Simulation summary

Compound & Symmetry & Case & Method & Remark & Result \\
\hline
Ba2 N2 Ni1 (001) & I4/mmm, #139 & 12.6 Å film & r2SCAN & - & maximum site-projected spin moment 1.085 μB \\
In2 Mg4 N1 & I4$_{1}$/amd, #141 & - & HSE06 & - & theoretical electronic band gap 0.00 eV \\
K1 Na2 P1 & Pmmn, #59 & - & PET-OMat-S (machine-learned potential) & - & cell volume per atom 28.8 A^3/atom \\
Au3In4Bi3 & P3m1 & (11-20) surface, 6.7 Å film & HSE12 & - & theoretical electronic band gap 0.00 eV \\
BaTa2As2O11 & R-3m & - & HSEsol & - & theoretical largest gap near E$_{F}$ 4.427 eV; theoretical HOMO-LUMO energy gap ΔE$_{HL}$ 4.427 eV \\
F1 Rb3 S1 & Pm$\bar{3}$m, #221 & - & PBEsol & - & speed of sound (longitudinal, polycrystalline) 3.399 km s⁻¹; transverse sound velocity v$_{t}$ of the polycrystalline aggregate 1.909 km s⁻¹; Θ$_{D}$ (elastic) 205.3 K \\
Cd1 Hg4 Te7 Zn2 & Imm2, #44 & Bi$_\text{Te}$ (site 3 of 7), 1 in 14 & HSE06 & doubtful: it includes the strain energy of another functional's geometry & substitutional energy 1.80 eV \\
Mg1 O4 Y1 & Cm, #8 & - & LAK & - & theoretical electronic band gap 0.00 eV \\
Ba1 Si1 Sr1 (110) & F$\bar{4}$3m, #216 & 5.5 Å film & r2SCAN+SOC & doubtful: it includes the strain energy of another functional's geometry & surface energy σ 0.49 J/m² \\
WRu2Si & - & (110) film, about 8 Å thick (on the ordered crystal's own axes) & LDA & - & DOS near E$_{F}$ (about ±0.2 eV) 0.780 states/eV per atom \\
Ag2Sn2SiGeSe8 & C2 & - & PBEsol & doubtful: the cell and its end members may not have kept one structure & ΔH$_{mix}$ relative to AgSnSiSe$_{4}$ (I$\bar{4}$) and AgSnGeSe$_{4}$ (I$\bar{4}$) 0.138 meV atom⁻¹ \\
Cd3Zn2SSe4 & R3m & - & PBEsol & - & lowest optical-branch frequency at the BZ center (negative for an imaginary mode) 25.75 cm-1 \\